Simulation summary

V$_2$S (No. 129), (001) slab, S-terminated, with V beneath / r²SCAN+rVV10 / shift of the outer S atoms toward the vacuum, relative to the slab midplane 0.02 angstrom